DFT results

ErSi in Cmcm by LAK => formation energy -0.78 eV per atom